Relaxed structures from a DFT study of an extra F atom in amorphous W36Si14N50

They can include metastable forms, forms that only their symmetry keeps from distorting, and reference structures, such as a clean host or a free molecule. Many lattices were held, and may come from another functional. Learned potentials proposed many of the starting structures, and made any amorphous part.

A cell of the glass with one added F atom (1 F, 56 N, 16 Si and 40 W atoms), relaxed in r2SCAN:
113
Lattice="11.1894 -0.1952 -0.0939 -0.1987 10.7981 0.0193 -0.0931 0.0174 11.0922" pbc="T T T"
N 9.27 0.582 -0.015
N 5.077 2.042 0.046
W 8.975 2.69 0.048
N 2.634 7.905 0.032
Si 2.647 9.614 0.438
W 10.58 5.104 0.67
W 8.951 7.418 0.71
N 6.347 4.628 0.844
N 4.284 10.044 0.887
W 1.592 3.828 1.049
N 3.158 5.155 1.043
Si 5.976 3.002 1.238
N 10.74 3.089 1.277
N 9.743 9.125 1.322
Si 4.364 6.387 1.39
N 1.42 9.93 1.541
N 7.493 2.197 1.585
Si 8.836 10.572 1.554
W 1.788 6.578 1.946
N 10.634 6.748 1.898
N 7.476 6.931 2.006
N 7.272 10.033 2.194
W 0.205 8.826 2.28
W 5.349 10.176 2.463
W 9.172 2.914 2.589
N 9.489 0.797 2.845
N 5.29 3.547 2.793
N 1.926 3.101 2.923
W 6.422 5.453 2.864
W 3.504 4.49 3.038
W 9.075 6.053 3.084
W 0.257 4.422 3.243
N 5.338 0.98 3.28
N 8.065 4.303 3.349
W 7.468 0.972 3.533
N 2.021 7.649 3.728
W 7.13 8.366 3.805
N 4.968 8.973 3.892
W 4.02 6.871 3.975
N -0.07 9.37 4.164
N 5.988 6.733 4.323
N 10.745 5.722 4.422
N 10.148 3.07 4.519
W 5.439 2.577 4.606
W 9.312 10.309 4.632
Si 1.423 8.828 4.85
W 2.216 3.311 4.915
N 7.267 10.08 4.866
W 1.64 5.91 4.967
W 9.903 7.537 5.03
Si 10.711 1.521 5.122
N 6.472 4.253 5.218
N 2.674 9.939 5.196
N 1.198 1.534 5.277
W 8.135 3.21 5.274
N 3.748 1.823 5.369
W 7.453 6.116 5.519
Si 4.318 9.385 5.464
Si 3.864 4.979 5.701
Si 2.579 0.664 5.805
W 6.967 0.858 6.135
W 10.098 4.784 6.148
N 4.135 7.801 6.097
N 0.984 7.799 6.165
N 0.87 4.258 6.284
N 9.744 9.301 6.325
W 7.826 8.623 6.385
N 5.116 10.371 6.595
N 8.529 1.894 6.912
Si 5.407 7.003 7.072
W 9.875 0.418 7.184
W 3.796 2.791 7.195
W 5.833 4.349 7.198
N 5.834 2.17 7.266
W 0.915 2.378 7.328
N 8.055 4.972 7.296
N 2.437 0.869 7.529
N 10.74 6.144 7.577
W 2.551 7.529 7.597
W 10.638 8.115 7.638
N 6.249 8.368 8.036
N 8.724 7.742 8.121
Si 5.072 9.768 8.229
W 3.595 5.358 8.283
W 9.472 2.922 8.436
W 0.704 4.873 8.361
N 2.412 3.651 8.51
F 7.975 -0.121 8.653
N 3.782 8.72 8.731
W 9.186 5.673 8.753
W 1.052 10.473 8.769
N 1.087 8.406 8.879
N 10.173 10.12 8.988
W 5.839 2.476 9.223
Si 7.438 7.869 9.243
N 5.516 0.247 9.318
N 5.402 4.549 9.325
N 7.639 2.533 9.416
W 2.376 1.877 9.516
W 10.898 1.265 9.776
Si 3.778 7.415 9.902
Si 8.708 10.18 9.929
N 7.557 6.358 10.043
N 2.844 -0.017 10.2
N 9.253 4.293 10.164
W 0.959 6.891 10.314
N 0.773 4.898 10.4
N 10.223 6.862 10.406
Si 6.105 5.564 10.539
N 7.862 8.878 10.53
Si 4.55 0.434 10.676
N 1.198 2.304 10.959
N 5.03 6.901 10.985

A cell of the glass with one added F atom (1 F, 56 N, 16 Si and 40 W atoms), relaxed in r2SCAN:
113
Lattice="11.1894 -0.1952 -0.0939 -0.1987 10.7981 0.0193 -0.0931 0.0174 11.0922" pbc="T T T"
N 5.007 2.048 0.048
W 8.943 2.665 0.027
N 5.122 6.836 0.02
N 2.564 7.824 0.093
Si 2.598 9.568 0.404
W 10.537 5.088 0.686
W 8.861 7.392 0.704
N 6.337 4.6 0.923
N 4.193 10.057 0.923
W 1.548 3.773 1.052
N 3.11 5.125 1.091
Si 5.923 2.967 1.251
N 10.717 3.07 1.29
N 9.607 9.113 1.281
N 1.3 9.894 1.423
Si 8.67 10.554 1.431
Si 4.369 6.318 1.485
N 7.44 2.15 1.576
W 1.721 6.55 1.948
N 10.574 6.741 1.898
N 7.412 6.944 2.085
W 0.075 8.84 2.214
N 7.155 10.013 2.19
W 5.254 10.15 2.508
W 9.137 2.859 2.568
N 9.401 0.737 2.76
N 5.212 3.501 2.798
N 1.89 3.098 2.945
W 6.338 5.349 2.967
W 3.442 4.534 3.112
W 9.002 6.005 3.09
W 0.2 4.374 3.243
N 5.276 0.959 3.306
N 8.029 4.248 3.314
W 7.412 0.964 3.512
N 2.022 7.653 3.724
W 7.104 8.357 3.893
W 3.999 6.875 4.003
N 4.944 8.981 3.981
N -0.08 9.391 4.076
N 10.678 5.698 4.375
N 5.957 6.756 4.362
N 10.106 3.039 4.508
W 5.392 2.577 4.607
W 9.292 10.299 4.569
Si 1.391 8.846 4.807
W 2.173 3.323 4.948
N 7.273 10.108 4.88
W 1.54 5.956 4.956
Si 10.673 1.501 5.136
W 9.89 7.535 5.072
W 8.082 3.242 5.22
N 6.395 4.29 5.189
N 1.168 1.525 5.289
N 2.656 9.918 5.258
N 3.723 1.824 5.399
W 7.441 6.132 5.548
Si 4.312 9.386 5.576
Si 2.549 0.662 5.817
Si 3.731 5.018 5.874
W 7.036 0.931 6.118
W 10.038 4.808 6.145
N 0.777 7.805 6.051
N 4.084 7.795 6.202
N 0.788 4.23 6.304
N 9.819 9.342 6.27
W 7.869 8.658 6.431
N 5.204 10.372 6.621
N 8.549 2.008 6.863
W 9.796 0.407 7.199
W 3.787 2.774 7.234
W 5.797 4.381 7.21
Si 5.274 6.959 7.216
N 5.817 2.187 7.287
W 0.889 2.345 7.345
N 8.035 4.99 7.285
W 2.454 7.185 7.387
N 2.418 0.853 7.534
N 10.706 6.164 7.584
W 10.642 8.167 7.625
N 6.165 8.248 8.101
N 7.646 10.373 8.084
N 8.741 7.695 8.153
Si 5.872 10.047 8.174
W 0.67 4.875 8.351
W 9.479 2.886 8.451
N 2.323 3.579 8.504
W 3.515 5.307 8.463
N 1.232 8.345 8.745
W 1.032 10.423 8.748
W 9.181 5.658 8.754
N 10.13 10.082 8.967
W 5.836 2.505 9.252
Si 7.429 7.809 9.25
N 5.606 0.288 9.407
N 7.642 2.538 9.369
N 5.469 4.587 9.359
F 4.049 8.701 9.389
W 2.325 1.824 9.527
Si 8.476 10.198 9.665
W 10.79 1.193 9.81
N 7.568 6.342 10.123
Si 3.728 7.231 10.055
N 9.264 4.267 10.161
N 2.648 10.709 10.155
W 0.89 6.861 10.258
N 0.768 4.874 10.425
N 10.18 6.856 10.403
N 7.774 8.894 10.483
Si 6.118 5.55 10.627
Si 4.527 0.411 10.675
N 8.993 0.567 10.926
N 1.142 2.255 10.956

A cell of the glass after its guest was taken out (56 N, 16 Si and 40 W atoms), relaxed in r2SCAN:
112
Lattice="11.1894 -0.1952 -0.0939 -0.1987 10.7981 0.0193 -0.0931 0.0174 11.0922" pbc="T T T"
N 5.021 2.054 0.033
W 8.947 2.651 0.02
N 2.641 7.917 -0.01
Si 2.631 9.594 0.41
W 10.543 5.112 0.665
W 8.903 7.412 0.708
N 6.326 4.603 0.913
N 4.223 10.086 0.922
W 1.504 3.77 1.019
N 3.032 5.156 1.125
Si 5.924 2.969 1.251
N 10.707 3.074 1.274
N 9.659 9.124 1.279
Si 4.289 6.372 1.407
N 1.355 9.928 1.449
Si 8.688 10.546 1.42
N 7.437 2.148 1.571
N 10.595 6.75 1.924
W 1.675 6.543 2.021
N 7.442 6.995 2.095
W 0.134 8.854 2.221
N 7.166 10.015 2.171
W 9.136 2.873 2.549
W 5.263 10.158 2.527
N 9.411 0.743 2.741
N 5.211 3.502 2.802
N 1.897 3.129 2.927
W 6.313 5.362 2.937
W 3.468 4.547 3.105
W 9.008 6 3.09
W 0.227 4.407 3.246
N 5.285 0.978 3.301
N 8.021 4.266 3.274
W 7.422 0.962 3.488
N 2.047 7.648 3.763
W 7.105 8.357 3.818
W 4.004 6.882 3.985
N 4.96 8.982 4.002
N -0.017 9.357 4.099
N 5.957 6.769 4.339
N 10.687 5.722 4.384
N 10.108 3.053 4.493
W 9.343 10.282 4.539
W 5.402 2.558 4.619
N 7.313 10.107 4.843
W 2.183 3.327 4.949
Si 1.44 8.813 4.875
W 1.574 5.935 4.983
Si 10.666 1.507 5.107
N 6.404 4.312 5.127
W 9.955 7.595 5.105
W 8.084 3.263 5.194
N 1.162 1.537 5.281
N 2.684 9.915 5.279
N 3.718 1.828 5.36
W 7.452 6.165 5.506
Si 4.314 9.329 5.625
Si 2.553 0.666 5.792
Si 3.727 5.05 5.971
W 7.007 0.926 6.089
W 10.024 4.793 6.142
N 0.911 7.774 6.153
N 0.8 4.247 6.308
N 4.079 7.748 6.272
W 7.966 8.669 6.335
N 9.967 9.424 6.271
N 5.25 10.325 6.627
N 8.512 2.003 6.837
W 5.88 4.509 7.147
Si 5.468 7.046 7.114
W 9.772 0.427 7.202
W 3.714 2.761 7.245
N 5.748 2.2 7.287
W 0.856 2.344 7.33
N 8.029 4.981 7.279
N 2.39 0.867 7.512
N 10.622 6.181 7.551
W 2.352 7.089 7.725
W 10.543 8.169 7.654
N 8.611 7.687 8.131
N 7.631 10.308 8.086
Si 5.873 9.999 8.195
W 0.676 4.95 8.327
W 9.458 2.909 8.425
N 5.865 8.218 8.448
W 3.685 4.935 8.541
N 2.24 3.519 8.565
W 9.156 5.674 8.769
N 1.087 8.368 8.847
W 1.021 10.438 8.764
N 10.118 10.058 8.95
W 5.852 2.452 9.218
Si 7.342 7.817 9.304
N 5.601 0.267 9.4
N 7.651 2.491 9.352
N 5.543 4.504 9.352
W 2.29 1.797 9.55
Si 8.472 10.174 9.659
W 10.761 1.18 9.791
Si 3.708 7.427 9.828
N 7.555 6.343 10.148
N 2.688 10.658 10.109
N 9.245 4.262 10.163
W 0.933 6.887 10.335
N 0.769 4.893 10.388
N 10.173 6.851 10.404
N 7.796 8.888 10.517
Si 6.128 5.522 10.609
Si 4.54 0.424 10.672
N 8.987 0.559 10.911
N 4.876 6.722 10.915
N 1.091 2.233 10.957

A cell of the glass with one added F atom (1 F, 56 N, 16 Si and 40 W atoms), relaxed in r2SCAN:
113
Lattice="11.1894 -0.1952 -0.0939 -0.1987 10.7981 0.0193 -0.0931 0.0174 11.0922" pbc="T T T"
W 8.984 2.602 0.048
N 5.131 6.903 0.015
N 5.111 2.047 0.055
N 2.626 7.878 0.074
Si 2.627 9.611 0.404
W 10.63 5.055 0.708
N 6.386 4.609 0.928
W 8.931 7.229 0.854
W 1.57 3.682 1.005
N 4.213 10.093 0.976
N 3.126 5.111 1.1
N 9.57 9.046 1.178
Si 6.011 2.971 1.282
N 10.786 3.023 1.308
N 1.278 9.9 1.372
Si 8.649 10.505 1.363
Si 4.327 6.371 1.468
N 7.483 2.11 1.61
N 10.676 6.704 1.943
W 1.774 6.523 2.008
N 7.428 6.898 2.154
W 0.055 8.845 2.176
N 7.172 9.969 2.194
W 5.292 10.158 2.545
W 9.202 2.828 2.565
N 9.435 0.673 2.699
N 5.263 3.474 2.808
N 1.956 3.109 2.949
W 6.374 5.307 3.003
W 3.51 4.543 3.119
W 9.07 5.978 3.129
N 8.083 4.228 3.301
W 0.268 4.353 3.274
N 5.353 0.954 3.373
W 7.484 0.944 3.538
N 2.127 7.636 3.758
W 4.069 6.865 4.012
W 7.151 8.358 3.955
N 5.005 8.977 4
N -0.018 9.325 4.06
N 10.722 5.67 4.419
N 6.02 6.738 4.356
N 10.172 2.991 4.481
W 9.354 10.265 4.54
W 5.441 2.578 4.636
Si 1.452 8.812 4.823
W 1.605 5.925 4.946
N 7.31 10.128 4.927
W 2.205 3.328 4.981
Si 10.723 1.466 5.126
W 9.927 7.497 5.135
W 8.156 3.181 5.219
N 6.496 4.273 5.218
N 2.693 9.927 5.23
N 1.219 1.53 5.31
N 3.773 1.839 5.385
W 7.528 6.131 5.563
Si 4.336 9.394 5.564
Si 2.614 0.668 5.808
Si 3.775 5.015 5.887
N 0.953 7.789 6.136
N 4.18 7.775 6.139
W 7.087 0.914 6.241
W 10.078 4.848 6.227
N 9.898 9.305 6.232
N 0.805 4.246 6.33
W 7.909 8.745 6.494
N 5.114 10.363 6.718
N 8.62 2.032 6.881
Si 5.491 6.982 7.026
W 9.888 0.323 7.208
W 5.851 4.496 7.193
N 5.853 2.272 7.346
W 3.799 2.772 7.259
W 0.918 2.342 7.373
N 8.049 5.086 7.354
N 2.532 0.909 7.524
N 10.717 6.215 7.649
W 2.598 7.39 7.566
W 10.695 8.242 7.697
N 7.807 10.534 7.955
N 6.281 8.24 8.058
N 8.831 7.816 8.298
Si 5.158 9.633 8.276
W 0.654 4.876 8.386
W 3.587 5.294 8.446
W 9.562 2.834 8.511
N 2.336 3.652 8.539
W 1.196 10.414 8.708
W 9.222 5.69 8.833
N 1.206 8.339 8.838
N 3.853 8.612 8.766
N 10.431 10.037 8.859
W 5.678 2.753 9.278
Si 7.481 7.879 9.254
N 7.574 2.205 9.433
N 5.537 4.698 9.386
N 5.847 -0.024 9.54
Si 7.603 0.452 9.455
W 2.453 1.863 9.514
W 10.742 1.048 9.818
Si 3.767 7.366 9.986
N 9.228 4.206 10.152
N 7.618 6.471 10.233
N 2.796 10.745 10.155
W 0.952 6.841 10.317
F 7.345 8.981 10.439
N 0.81 4.836 10.456
N 10.239 6.807 10.461
Si 4.624 0.414 10.71
Si 6.165 5.647 10.703
N 8.81 0.471 10.827
N 1.16 2.199 10.897

A cell of the glass after its guest was taken out (56 N, 16 Si and 40 W atoms), relaxed in r2SCAN:
112
Lattice="11.1894 -0.1952 -0.0939 -0.1987 10.7981 0.0193 -0.0931 0.0174 11.0922" pbc="T T T"
W 8.974 2.598 0.042
N 5.136 6.905 0.004
N 5.116 2.038 0.058
N 2.624 7.879 0.075
Si 2.623 9.614 0.409
W 10.594 5.074 0.692
W 8.897 7.313 0.755
N 6.376 4.62 0.913
W 1.557 3.698 0.99
N 4.204 10.092 0.993
N 3.123 5.115 1.087
N 9.59 9.081 1.192
Si 6.01 2.982 1.281
N 10.771 3.039 1.291
N 1.28 9.91 1.38
Si 8.646 10.508 1.37
Si 4.331 6.367 1.455
N 7.481 2.122 1.613
N 10.646 6.728 1.911
W 1.762 6.533 1.988
N 7.435 6.926 2.118
W 0.058 8.851 2.185
N 7.17 9.972 2.199
W 9.196 2.837 2.565
W 5.289 10.154 2.555
N 9.426 0.683 2.707
N 5.275 3.493 2.814
N 1.947 3.122 2.938
W 6.394 5.34 2.972
W 3.509 4.533 3.103
W 9.065 5.995 3.095
N 8.088 4.242 3.315
W 0.257 4.362 3.255
N 5.351 0.956 3.373
W 7.48 0.951 3.548
N 2.124 7.635 3.746
W 7.151 8.361 3.944
W 4.072 6.862 4.005
N 5.002 8.973 4.011
N -0.017 9.321 4.073
N 10.716 5.671 4.402
N 6.023 6.732 4.355
N 10.172 2.988 4.48
W 9.346 10.259 4.545
W 5.439 2.582 4.639
Si 1.453 8.801 4.828
W 1.61 5.924 4.93
N 7.303 10.119 4.928
W 2.205 3.326 4.974
Si 10.725 1.458 5.117
W 9.909 7.48 5.11
W 8.155 3.164 5.229
N 6.5 4.26 5.235
N 2.696 9.911 5.249
N 1.223 1.526 5.303
N 3.771 1.835 5.384
W 7.527 6.12 5.556
Si 4.343 9.379 5.586
Si 2.614 0.66 5.81
Si 3.773 5.022 5.886
N 0.962 7.761 6.129
W 10.078 4.834 6.21
N 4.213 7.757 6.164
N 9.885 9.283 6.23
W 7.077 0.892 6.251
N 0.809 4.249 6.322
W 7.897 8.728 6.538
N 5.118 10.354 6.739
N 8.613 2.013 6.884
Si 5.574 7.016 7.064
W 9.891 0.311 7.2
W 5.839 4.493 7.199
W 3.798 2.768 7.254
N 8.036 5.086 7.349
W 0.914 2.339 7.367
N 5.846 2.255 7.359
N 2.531 0.914 7.525
N 10.7 6.203 7.644
W 2.603 7.383 7.558
W 10.68 8.234 7.697
N 7.818 10.521 7.96
N 6.339 8.26 8.116
N 8.828 7.801 8.278
Si 5.184 9.601 8.295
W 0.635 4.867 8.379
W 3.58 5.28 8.447
W 9.555 2.826 8.506
N 2.329 3.649 8.539
W 1.195 10.412 8.705
W 9.182 5.702 8.82
N 1.208 8.336 8.828
N 3.859 8.59 8.759
N 10.428 10.03 8.857
W 5.691 2.746 9.287
N 7.564 2.155 9.442
N 5.538 4.69 9.38
Si 7.609 0.381 9.487
W 2.447 1.858 9.517
Si 7.603 8.105 9.473
N 5.667 10.706 9.607
W 10.737 1.042 9.818
Si 3.769 7.364 9.988
N 9.195 4.203 10.136
N 7.624 6.461 10.183
N 2.806 10.743 10.154
W 0.948 6.85 10.312
N 0.794 4.848 10.445
N 10.235 6.824 10.437
Si 4.632 0.401 10.722
Si 6.186 5.661 10.676
N 8.81 0.454 10.836
N 1.151 2.206 10.89

A cell of the glass after its guest was taken out (56 N, 16 Si and 40 W atoms), relaxed in r2SCAN:
112
Lattice="11.1894 -0.1952 -0.0939 -0.1987 10.7981 0.0193 -0.0931 0.0174 11.0922" pbc="T T T"
W 8.961 2.65 0.022
N 5.128 6.917 -0.003
N 5.069 2.05 0.061
N 2.621 7.899 0.091
Si 2.58 9.62 0.441
W 10.639 5.076 0.703
W 8.911 7.244 0.837
N 6.365 4.648 0.909
W 1.599 3.732 1.05
N 4.169 10.11 0.978
N 3.165 5.107 1.093
Si 5.98 2.999 1.248
N 9.536 9.062 1.181
N 10.764 3.06 1.301
N 1.245 9.896 1.426
Si 8.655 10.534 1.398
Si 4.375 6.339 1.466
N 7.472 2.147 1.576
N 10.668 6.712 1.931
W 1.814 6.53 2.008
N 7.42 6.901 2.138
W 0.007 8.841 2.202
N 7.151 9.987 2.155
W 5.275 10.165 2.529
W 9.177 2.852 2.555
N 9.425 0.703 2.715
N 5.278 3.501 2.807
N 1.937 3.072 2.953
W 6.377 5.349 2.982
W 3.493 4.499 3.109
W 9.072 5.991 3.121
N 8.064 4.242 3.304
W 0.261 4.365 3.268
N 5.331 0.955 3.368
W 7.463 0.955 3.533
N 2.127 7.606 3.778
W 7.152 8.331 3.924
W 4.065 6.836 4.043
N 4.99 8.947 3.961
N -0.026 9.301 4.09
N 10.728 5.684 4.422
N 6.019 6.715 4.402
N 10.168 3.012 4.49
W 9.344 10.268 4.541
W 5.427 2.591 4.638
Si 1.46 8.795 4.829
N 7.302 10.108 4.872
W 2.212 3.305 4.968
W 1.619 5.885 4.96
Si 10.727 1.478 5.108
W 9.911 7.509 5.089
W 8.143 3.146 5.217
N 2.69 9.924 5.211
N 1.215 1.514 5.318
N 6.504 4.234 5.28
N 3.766 1.82 5.414
Si 4.331 9.373 5.532
W 7.505 6.105 5.596
Si 2.604 0.646 5.835
Si 3.821 4.974 5.834
W 7.076 0.859 6.233
W 10.097 4.826 6.21
N 0.991 7.795 6.165
N 4.161 7.773 6.157
N 9.865 9.303 6.246
N 0.85 4.262 6.323
W 7.884 8.72 6.459
N 5.117 10.358 6.653
N 8.59 2.017 6.874
Si 5.465 6.992 7.103
W 9.868 0.36 7.17
N 5.857 2.164 7.32
W 3.817 2.766 7.253
W 5.839 4.383 7.259
W 0.942 2.371 7.366
N 8.07 5.059 7.394
N 2.466 0.852 7.554
N 10.757 6.174 7.619
W 2.59 7.465 7.633
W 10.68 8.174 7.651
N 7.82 10.508 7.886
N 6.266 8.304 8.08
N 8.813 7.749 8.19
Si 5.128 9.741 8.272
W 0.695 4.881 8.402
W 3.628 5.315 8.421
W 9.526 2.915 8.454
N 2.384 3.653 8.527
W 9.237 5.728 8.834
N 3.833 8.66 8.771
W 1.04 10.472 8.776
N 1.137 8.394 8.886
N 10.15 10.062 8.973
W 5.864 2.509 9.269
Si 7.535 8.053 9.293
N 5.609 0.172 9.424
N 7.671 2.538 9.365
N 5.519 4.62 9.39
W 2.381 1.871 9.531
Si 8.405 10.202 9.508
W 10.776 1.163 9.825
Si 3.775 7.414 9.994
N 9.251 4.287 10.192
N 7.598 6.577 10.234
N 2.649 10.753 10.195
W 0.966 6.872 10.339
N 0.827 4.869 10.448
N 10.254 6.858 10.452
Si 6.151 5.647 10.636
Si 4.543 0.43 10.705
N 8.914 0.49 10.862
N 1.148 2.242 10.943

A cell of the glass after its guest was taken out (56 N, 16 Si and 40 W atoms), relaxed in r2SCAN:
112
Lattice="11.1894 -0.1952 -0.0939 -0.1987 10.7981 0.0193 -0.0931 0.0174 11.0922" pbc="T T T"
N 9.172 0.613 -0.062
N 2.645 7.897 0.016
N 5.149 2.03 0.052
W 8.947 2.675 0.081
Si 2.691 9.62 0.388
W 10.54 5.11 0.628
W 8.933 7.453 0.697
N 6.409 4.631 0.864
N 4.314 10.05 0.899
W 1.522 3.76 1
N 3.091 5.133 1.05
N 10.713 3.074 1.25
Si 6.016 3.002 1.259
N 9.714 9.142 1.283
Si 4.292 6.394 1.391
N 1.409 9.922 1.438
Si 8.775 10.567 1.468
N 7.496 2.181 1.65
N 10.655 6.75 1.852
W 1.731 6.531 1.977
N 7.468 6.956 2.023
W 0.185 8.846 2.21
N 7.241 10.046 2.209
W 5.335 10.186 2.494
W 9.189 2.894 2.624
N 9.459 0.757 2.818
N 5.291 3.552 2.794
N 1.934 3.104 2.923
W 6.435 5.418 2.881
W 3.5 4.508 3.046
W 9.092 6.054 3.041
W 0.247 4.376 3.224
N 5.342 0.987 3.323
N 8.087 4.303 3.375
W 7.468 0.976 3.569
N 2.06 7.658 3.713
W 7.132 8.377 3.846
W 4.036 6.869 3.943
N 4.975 8.985 3.925
N -0.043 9.36 4.092
N 5.997 6.735 4.29
N 10.727 5.676 4.386
W 5.422 2.596 4.611
N 10.135 3.039 4.572
W 9.327 10.286 4.588
Si 1.427 8.82 4.832
W 2.199 3.319 4.941
W 1.618 5.927 4.92
N 7.277 10.101 4.897
W 9.913 7.478 5.024
Si 10.678 1.489 5.222
N 6.472 4.26 5.22
N 2.675 9.928 5.228
N 1.182 1.535 5.322
W 8.13 3.181 5.292
N 3.749 1.836 5.373
W 7.493 6.107 5.484
Si 4.325 9.388 5.501
Si 2.583 0.67 5.81
Si 3.784 5.02 5.825
N 0.954 7.769 6.124
N 4.191 7.771 6.088
W 7.021 0.853 6.227
W 10.07 4.794 6.165
N 9.835 9.28 6.231
N 0.844 4.278 6.3
W 7.882 8.671 6.396
N 5.101 10.381 6.65
N 8.535 1.944 6.962
Si 5.542 7.02 6.981
W 3.794 2.78 7.231
W 5.85 4.468 7.178
W 9.821 0.299 7.294
N 5.842 2.232 7.33
N 8.04 5.065 7.277
W 0.912 2.369 7.373
N 2.507 0.927 7.527
W 2.607 7.385 7.522
N 10.696 6.211 7.59
W 10.665 8.239 7.677
N 6.312 8.329 7.978
N 8.771 7.765 8.145
Si 5.149 9.664 8.226
W 0.652 4.9 8.346
W 3.608 5.277 8.391
W 9.509 2.834 8.51
N 2.338 3.627 8.521
N 3.852 8.621 8.7
W 1.187 10.423 8.714
W 9.18 5.712 8.76
N 1.198 8.342 8.794
N 10.412 9.992 8.876
W 5.797 2.64 9.26
Si 7.509 8.04 9.261
N 5.856 0.029 9.428
N 5.587 4.618 9.354
W 2.392 1.86 9.544
N 7.596 2.019 9.552
Si 7.849 0.098 9.704
W 10.758 1.05 9.797
Si 3.773 7.383 9.918
N 3.019 -0.028 10.13
N 9.113 4.235 10.086
N 7.612 6.531 10.133
W 0.96 6.869 10.276
N 0.748 4.862 10.399
N 10.235 6.875 10.382
N 7.653 9.232 10.395
Si 6.196 5.653 10.615
Si 4.683 0.408 10.651
N 1.136 2.219 10.911
N 5.024 6.892 11.026

A cell of the glass with one added F atom (1 F, 56 N, 16 Si and 40 W atoms), relaxed in r2SCAN:
113
Lattice="11.1894 -0.1952 -0.0939 -0.1987 10.7981 0.0193 -0.0931 0.0174 11.0922" pbc="T T T"
W 8.988 2.666 0.073
N 2.607 7.91 0.07
N 5.078 2.004 0.25
Si 2.598 9.62 0.475
W 10.563 5.123 0.628
W 8.913 7.466 0.676
N 6.382 4.62 0.878
W 1.56 3.805 0.979
N 4.196 10.079 0.98
N 3.114 5.159 1.081
N 10.747 3.071 1.215
Si 6.006 2.997 1.305
N 9.681 9.154 1.297
Si 4.319 6.415 1.403
N 1.343 9.949 1.541
Si 8.754 10.598 1.475
N 7.523 2.202 1.652
N 10.615 6.76 1.857
W 1.743 6.587 1.976
N 7.486 6.977 2.003
N 7.234 10.068 2.227
W 0.128 8.849 2.274
W 5.329 10.221 2.507
W 9.208 2.94 2.589
N 9.474 0.792 2.799
N 1.94 3.167 2.902
N 5.316 3.586 2.852
W 6.442 5.486 2.866
W 3.53 4.538 3.057
W 9.082 6.072 3.072
W 0.268 4.444 3.209
N 8.076 4.33 3.345
N 5.383 1.007 3.36
W 7.498 1.027 3.584
N 2.04 7.677 3.736
W 7.141 8.427 3.919
N 4.991 9.028 3.948
W 4.029 6.913 3.961
N -0.066 9.365 4.154
N 5.995 6.774 4.311
N 10.735 5.75 4.4
N 10.168 3.1 4.53
W 9.331 10.35 4.622
W 5.451 2.614 4.655
W 2.203 3.345 4.911
W 1.628 5.947 4.945
Si 1.435 8.85 4.854
N 7.289 10.188 4.933
W 9.867 7.538 5.056
Si 10.709 1.56 5.171
N 2.682 9.966 5.201
N 1.201 1.562 5.286
N 3.753 1.854 5.348
W 8.15 3.202 5.256
N 6.493 4.258 5.29
W 7.466 6.146 5.526
Si 4.336 9.441 5.524
Si 3.84 5.039 5.725
Si 2.592 0.693 5.794
W 10.06 4.858 6.138
N 4.145 7.829 6.112
N 1.02 7.83 6.183
W 7.121 0.943 6.314
N 0.854 4.302 6.279
N 9.829 9.317 6.279
W 7.856 8.757 6.473
N 5.111 10.427 6.66
N 8.64 2.116 7.009
Si 5.442 7.032 7.046
W 9.858 0.378 7.246
W 3.765 2.827 7.184
W 5.811 4.467 7.214
N 8.055 5.104 7.29
N 5.914 2.285 7.386
W 0.939 2.393 7.352
N 2.441 0.871 7.523
N 10.714 6.229 7.575
W 2.581 7.526 7.613
W 10.648 8.215 7.679
N 6.23 8.335 8.034
N 7.851 10.52 8.04
N 8.756 7.759 8.165
W 0.665 4.931 8.32
W 3.63 5.326 8.316
Si 5.118 9.79 8.273
W 9.747 2.947 8.48
N 2.342 3.709 8.499
N 3.814 8.691 8.74
W 9.184 5.708 8.757
W 1.083 10.51 8.784
N 1.12 8.42 8.878
N 10.197 10.068 9.004
W 5.283 2.453 9.228
Si 7.425 7.88 9.238
N 5.54 0.209 9.431
N 5.368 4.498 9.398
W 2.578 1.91 9.451
F 7.383 2.378 9.747
Si 8.499 10.262 9.654
W 10.902 1.188 9.869
Si 3.738 7.437 9.944
N 9.184 4.23 10.091
N 7.531 6.372 10.053
N 2.604 10.729 10.221
W 0.946 6.907 10.295
N 0.782 4.913 10.383
N 10.196 6.864 10.383
N 7.811 8.944 10.48
Si 6.104 5.547 10.579
Si 4.501 0.465 10.744
N 1.254 2.286 10.893
N 9.07 0.599 10.958
N 4.997 6.87 10.99
